DFT (r2SCAN) predicts that GaPd3Sc4 in R-3m, no. 166 has a reflectance (450 nm) of 27 %, a reflectance (550 nm) of 38 %, a reflectance (633 nm) of 48 % and a reflectance (650 nm) of 50 %. DFT (r2SCAN) gives Ge2ThZn in I4/mmm, no. 139 a reflectance (450 nm) of 57 %, a reflectance (550 nm) of 52 %, a reflectance (633 nm) of 48 % and a reflectance (650 nm) of 48 %. DFT (r2SCAN) predicts that Mg6Rh5Zn in Immm has a reflectance (450 nm) of 56 %, a reflectance (550 nm) of 64 %, a reflectance (633 nm) of 65 % and a reflectance (650 nm) of 65 %. DFT (r2SCAN) gives AgNi4Se8 in F-43m, no. 216 a reflectance (450 nm) of 41 %, a reflectance (550 nm) of 46 %, a reflectance (633 nm) of 50 % and a reflectance (650 nm) of 51 %. DFT (r2SCAN) predicts that CaIn12La3 in P4/mmm, no. 123 has a reflectance (450 nm) of 71 %, a reflectance (550 nm) of 77 %, a reflectance (633 nm) of 77 % and a reflectance (650 nm) of 77 %. DFT (r2SCAN) gives GaHf4Ni in I422, no. 97 a reflectance (450 nm) of 48 %, a reflectance (550 nm) of 51 %, a reflectance (633 nm) of 59 % and a reflectance (650 nm) of 62 %. DFT (r2SCAN) gives Ca2MgRh5Si2 in P4/mbm a reflectance (450 nm) of 47 %, a reflectance (550 nm) of 54 %, a reflectance (633 nm) of 58 % and a reflectance (650 nm) of 58 %. DFT (r2SCAN) gives SSe3Si2Y6 in C2/m, no. 12 a reflectance (450 nm) of 29 %, a reflectance (550 nm) of 32 %, a reflectance (633 nm) of 34 % and a reflectance (650 nm) of 34 %. DFT (r2SCAN) predicts that BiSc7 in Fm-3m, no. 225 has a reflectance (450 nm) of 49 %, a reflectance (550 nm) of 51 %, a reflectance (633 nm) of 56 % and a reflectance (650 nm) of 55 %. DFT (r2SCAN) gives BGeRh3 in P4/mbm, no. 127 a reflectance (450 nm) of 53 %, a reflectance (550 nm) of 53 %, a reflectance (633 nm) of 54 % and a reflectance (650 nm) of 55 %. DFT (r2SCAN) gives Cu8Ga3Sc in P3m1, no. 156 a reflectance (450 nm) of 65 %, a reflectance (550 nm) of 74 %, a reflectance (633 nm) of 73 % and a reflectance (650 nm) of 73 %. DFT (r2SCAN) predicts that SrNi6Al12 in R-3m has a reflectance (450 nm) of 55 %, a reflectance (550 nm) of 60 %, a reflectance (633 nm) of 59 % and a reflectance (650 nm) of 60 %. DFT (r2SCAN) gives Ir2LaTiZr in I-4m2, no. 119 a reflectance (450 nm) of 43 %, a reflectance (550 nm) of 48 %, a reflectance (633 nm) of 54 % and a reflectance (650 nm) of 55 %. DFT (r2SCAN) gives In4MgPd15 in P4/mmm, no. 123 a reflectance (450 nm) of 60 %, a reflectance (550 nm) of 67 %, a reflectance (633 nm) of 64 % and a reflectance (650 nm) of 64 %. DFT (r2SCAN) predicts that AlGe4Sr2Zn3 in P-4m2, no. 115 has a reflectance (450 nm) of 54 %, a reflectance (550 nm) of 51 %, a reflectance (633 nm) of 48 % and a reflectance (650 nm) of 48 %. DFT (r2SCAN) gives AlGa6Mg12 in R-3, no. 148 a reflectance (450 nm) of 86 %, a reflectance (550 nm) of 85 %, a reflectance (633 nm) of 85 % and a reflectance (650 nm) of 85 %.